Calculated properties

Crystal  Space group  Case  Theory  ΔE_f [eV per atom]
Be3SrO4  P-62c  -  r2SCANh  -3.0
Cr3Sc2O12  P-3  -  DFT-r2SCAN  -1.9
IrTiO4  P21/c  -  DFT-r2SCAN  -2.1
Rh4O3  R-3m  -  DFT-r2SCAN  -0.5
Pb4KB3N6  Im-3m  -  DFT-r2SCAN  -0.1
LuLa3O6  R-3  -  DFT-r2SCAN  -3.7
Zn2TiWN4  R3m  -  DFT-r2SCAN  -0.7
Bi3SbTe6  C2/m  -  r2SCAN+rVV10  -0.2
RuLa3  Pnma  -  DFT-r2SCAN  -0.2
ReInS3  P-1  -  r2SCAN+rVV10  -0.7
Cu2HgRuSe4  P21  -  r2SCAN+rVV10  -0.3
TiMnCu2O6  P1  -  r2SCAN+U  -1.8
InHg2SbTe2  P3m1  -  r2SCAN+rVV10  -0.1
VZrGe2  P21/m  -  DFT-r2SCAN  -0.5
AgPt3Ti2  Pbcm  -  DFT-r2SCAN  -0.8
FeTaO4  I41/a  -  DFT-r2SCAN  -2.4
WOSe  Pnma  -  r2SCAN+rVV10  -1.3
CoSb2Te5  C2/m  -  r2SCAN+rVV10  -0.1
IrRu3  P63/mmc  -  DFT-r2SCAN  0.0
FeSc2TaS6  P312  -  r2SCAN+rVV10  -1.5
NbLaS4  P-1  -  r2SCAN+rVV10  -1.6
TiAlLaO5  C2/c  spin-restricted  DFT-r2SCAN  -3.5
CuLaBa3As4  P21/c  -  DFT-r2SCAN  -1.2
GaCrVN  Pnma  -  DFT-r2SCAN  -0.7